DFT results

reaction Ru(chd)(cymene)* → Ru(chd)(cyclo[C(CH(CH2)(CH3))CHCHC(CH3)CHCH])* + H* on ruthenium(10-15) covered beforehand with 5.9 CO per nm², 1.69 nm² cell, chd: 1,3-cyclohexadiene, cymene: p-cymene by rev-vdW-DF2 (remark: this method missed its lab check on clean surfaces' barriers) -> coverage-induced shift of the transition-state energy from its clean-surface value, both relative to the gas phase 1.46 eV
reaction IrCl3* + Si* → IrCl2* + SiCl* on Ir(111) precovered with 7.8 Si per nm², A = 1.03 nm² by r2SCAN+rVV10//rev-vdW-DF2 (remark: the same calculation in rev-vdW-DF2 missed its lab check on clean surfaces' barriers; only an estimate, as no saddle converged; the clean surface's value is doubtful; the top lies below the separated reactants or products) -> coverage-induced shift of the transition-state energy from its clean-surface value, both relative to the gas phase 0.43 eV
the reaction Rh(acac)(CO)2* → Rh(CH3C(O)CHC(CH2)O)(CO)2* + H* on Rh(111) precovered with 11.4 Al per nm², 1.57 nm² cell, acac: acetylacetonate by RPBE//rev-vdW-DF2 (remark: the layer has a lower arrangement that the search missed; the surface itself rearranges; the search may have missed a lower arrangement of the layer; it binds differently on the clean surface; further bonds break past the saddle) -> coverage-induced shift of the transition-state energy from its clean-surface value, both relative to the gas phase -0.75 eV
surface reaction (CH3)3CNH2* → CH3C(CH2)(CH3)NH2* + H* over Mo(110) in the presence of 2.3 adsorbed acac groups per nm², 1.75 nm² cell, acac: acetylacetonate by optB88-vdW//rev-vdW-DF2 (remark: the same calculation in rev-vdW-DF2 missed its lab check on clean surfaces' barriers; the layer has a lower arrangement that the search missed; the clean surface's cell may differ in width) -> coverage-induced shift of the transition-state energy from its clean-surface value, both relative to the gas phase 0.53 eV